Computed values

- HfMoN2 in P-6m2: PBE+SOC mean density of states in a window of roughly ±0.2 eV centred on EF 0.615 states/eV per atom, mean magnitude of the group velocity on the Fermi surface 2.716 10⁵ m/s
- tetragonal Ag2CoTi in P4mm: PW91 mean density of states in a window of roughly ±0.2 eV centred on EF 0.653 states/eV per atom, mean magnitude of the group velocity on the Fermi surface 3.357 10⁵ m/s
- CsCl-type PdCa in Pm-3m: SCAN mean density of states in a window of roughly ±0.2 eV centred on EF 0.358 states/eV per atom
- α-Ti in P63/mmc: GGA-PBE mean density of states in a window of roughly ±0.2 eV centred on EF 1.093 states/eV per atom, mean magnitude of the group velocity on the Fermi surface 2.715 10⁵ m/s